Calculated properties

Compound & Space group & Functional & Remark & Formation energy [eV/atom] \\
\hline
ScGa$_2$BN$_4$ & P3m1, #156 & MACE-MPA-0 (machine-learned potential) & - & -0.64 \\
Hg$_2$BeS$_2$Se & I-4m2, #119 & rSCAN & doubtful: it includes the strain energy of another functional's geometry & -0.49 \\